## rhombohedral CoGeSr<sub>2</sub> in R3m, #160, on the lattice of Sr2IrGe
PBEsol+DMFT results
largest lasting moment of a d shell in the paramagnet: 0.422 μB
largest instantaneous moment of a d shell: 1.436 μB
mass enhancement of the quasiparticles: 1.415

## cubic Al<sub>2</sub>Co in Fm-3m, #225
PBEsol+DMFT results
largest lasting moment of a d shell in the paramagnet: 0.129 μB
largest instantaneous moment of a d shell: 1.304 μB
mass enhancement of the quasiparticles: 1.257

## beta-CNb<sub>2</sub> in P-31m, #162, at 9 GPa
PBEsol+DMFT results
largest lasting moment of a d shell in the paramagnet: 0.000 μB
largest instantaneous moment of a d shell: 1.689 μB
mass enhancement of the quasiparticles: 1.084

## tetragonal Co<sub>9</sub>CrV<sub>2</sub> in P4/mmm, #123
PBEsol+DMFT results
largest lasting moment of a d shell in the paramagnet: 0.257 μB
largest instantaneous moment of a d shell: 2.042 μB
mass enhancement of the quasiparticles: 1.505